DFT results

According to sX-LDA, the hafnium platinum oxide HfPtO4 (space group C2/m) (remark: doubtful: it includes the strain energy of another functional's geometry) has a relative energy E_rel (reference: I41md structure) of 192.8 meV per atom.
According to DFT-HSE06, the europium copper arsenide EuCuAs (space group P4/nmm) (remark: doubtful: it includes the strain energy of another functional's geometry) has a relative energy E_rel (reference: I41md structure) of 48.36 meV per atom.